First-principles data

When Tm-doped m-Hf₀.₅Zr₀.₅O₂ (P21/c), 6.25 cat% Tm, with 1.56% compensating O vacancies (fully relaxed Hf₁₅Zr₁₅Tm₂O₆₃ supercell, one special quasi-random structure) is calculated with r2SCAN+rVV10, the effective CN of Tm is 6.8, the mean Tm bond length is 2.251 angstrom, the effective CN of Hf is 6.6, the mean Hf bond length is 2.123 angstrom, the effective CN of Zr is 6.6 and the mean Zr bond length is 2.137 angstrom.